{"compound": "Na2MgHgF6", "space_group": "R3", "method": "GW (G0W0 from PBEsol)", "theoretical energy band gap [eV]": 5.39}
{"compound": "Ni5Si2", "space_group": "C2/c", "system": "at the lattice parameters of Pd5Si2", "method": "PBEsol", "theoretical energy band gap [eV]": 0.00}